Pb$_{3}$Mg$_{3}$Sb$_{2}$WO$_{14}$ in P321
functional: GGA-PBE
E$_{f}$: -1.77 eV atom⁻¹

SiGe$_{5}$P$_{8}$ in Pm
functional: PET-OMAD-S (machine-learned potential)
V/N: 22.1 Å^3/atom

Nb2SSe2Te in P3m1, P3m1 order with 31% unlike pairs
functional: MACE-MPA-0 (machine-learned potential)
remark: doubtful: it includes the strain energy of another functional's geometry
energy relative to the P3m1 ordering with 8% unlike pairs: -1.032 meV atom⁻¹

ZnAl in R-3m, on the lattice of CdAl
functional: PW91
electronic density of states near the Fermi level (within about 0.2 eV): 0.412 states/eV per atom
avg. Fermi velocity v$_{F}$: 12.52 10⁵ m/s

SiGe in Imm2
functional: GGA-PBE
cell length a: 3.962 angstrom
unit cell dimension b: 3.966 angstrom
lattice constant c: 16.76 angstrom
density: 3.812 g cm⁻³
mean nearest-neighbour distance: 2.410 angstrom

HfGeSi2O8 in I-4m2
functional: MS2
directional harmonic mean hole mass ⟨1/m$_{h}$*⟩⁻¹: 2.000 m0

orthorhombic TiBaO$_{3}$, +2.4% isotropic strain within the (001) plane
functional: GGA-PBEsol
directional harmonic mean hole mass ⟨1/m$_{h}$*⟩⁻¹: 1.211 m0
E$_{strained}$ − E$_{unstrained}$: 14.44 meV atom⁻¹
average in-plane stress (tensile positive): 7.397 GPa

Li3VNi3O8 in R-3m
functional: GGA-PBE
electronic density of states near the Fermi level (within about 0.4 eV): 0.403 states/eV per atom
near-E$_{F}$ spin polarization: 86.05 %
maximum local spin moment: 0.967 μ_B

NbTiO$_{4}$ in I-4m2, under uniaxial strain of +1.6% in the [110] direction
functional: r²SCAN
calculated electronic band gap: 0.00 eV

SnZrSSe3, sheet
functional: r²SCAN
IP: 6.26 eV

Ni3Fe in Fm-3m
functional: PET-OMat-S (machine-learned potential)
E$_{f}$: 0.04 eV atom⁻¹

CrTa$_{2}$C$_{3}$ in Immm, -1% isotropic strain within the (001) plane
functional: GGA-PBEsol
V/N: 10.2 Å^3/atom

Mo$_{3}$WTa$_{2}$C$_{6}$ in Cm, under uniaxial strain of +4.5% in the [001] direction
functional: GGA-PBE
electronic density of states near the Fermi level (within about 0.4 eV): 0.449 states/eV per atom
E$_{strained}$ − E$_{unstrained}$: 20.14 meV atom⁻¹
uniaxial stress (tension positive): 12.67 GPa

NiMn$_{2}$Fe$_{2}$ in I4mm
functional: PET-OMat-S (machine-learned potential)
remark: not the ground state
bulk elastic modulus: 125 GPa

ZnNi$_{2}$TiSr in Amm2, (001) in-plane biaxial strain of +2%, no out-of-plane cell relaxation
functional: r²SCAN
calculated electronic band gap: 0.00 eV

Heusler SnCo$_{2}$Ti in Fm-3m, under 1.5 GPa pressure
functional: LAK
remark: doubtful
electronic density of states near the Fermi level (within about 0.2 eV): 0.185 states/eV per atom

TaSiCSn in Pmm2, under 7.5 GPa pressure
functional: r²SCAN
longest Ta–neighbour distance in the first coordination sphere: 3.013 angstrom
relative volume change: -5.243 %

HgGeSb2 in R3m, -0.8% uniaxial strain along [0001]
functional: r2SCAN+SOC
electronic density of states near the Fermi level (within about 0.2 eV): 0.261 states/eV per atom

Hg$_{2}$GeSe$_{4}$ in Ama2
functional: r²SCAN
remark: doubtful: it includes the strain energy of another functional's geometry
relative energy E$_{rel}$ (reference: I-4 ordering): 98.62 meV atom⁻¹

ZnHgSSe in R3m, under 1 GPa pressure
functional: optB88-vdW
calculated electronic band gap: 0.00 eV

SnH$_{4}$ in Cmcm
functional: TPSS
electronic density of states near the Fermi level (within about 0.2 eV): 0.149 states/eV per atom

AsSbSTe$_{2}$, 2D sheet, both in-plane lattice constants changed by +3%
functional: HSE06@PBE
calculated electronic band gap: 1.19 eV

SnGe$_{3}$ in P-6m2, -2% isotropic strain within the (0001) plane
functional: r²SCAN
V/N: 25.0 Å^3/atom

CrTiS$_{3}$ in R3c
functional: DFT-LDA
electronic density of states near the Fermi level (within about 0.2 eV): 0.427 states/eV per atom
near-E$_{F}$ spin polarization: -80.71 %
maximum local spin moment: 2.110 μ_B